Computed values

- HgCsBr2Cl [P4/mbm, #127]: r2SCAN+rVV10 magnetic moment 0.00 Bohr magnetons per atom
- Al2BaTe4 [I422, #97]: DD-r2SCANH with spin-orbit coupling theoretical electronic band gap 2.46 eV
- Sr2NI (strontium nitride iodide) [R-3m, #166]: PBE calculated density 4.79 g/cm^3, cohesive energy (E_coh) 3.54 eV per atom
- SrIr2As2 [I4/mmm]: PBE compression modulus 90 GPa